DFT results

Formula, System, Theory, Remark, E_ads of the molecule (negative = bound) [eV]
amorphous SiO₂ surface with an OH density of 4.1 nm⁻², "(cyclopentadienyl)tris(dimethylamido)hafnium adsorbed on a full inhibitor layer of pivalic acid (bound by tBuCOOH + OH* → C5H9O2* + H2O; 2.8 per nm²), less one molecule per cell,, simulation cell cross-section 1.45 nm²", r2SCAN+rVV10, not checked against measurements; one patch of a glass that a learned potential made; the slab has a lower form, -1.01